Calculated properties

MgYIn₂O (P4/mmm, no. 123)
functional: r2SCAN+rVV10
remark: doubtful: it includes the strain energy of another functional's geometry
energy of mixing from MgY3O and MgIn3O in the Pm-3m structure: -306.3 meV/atom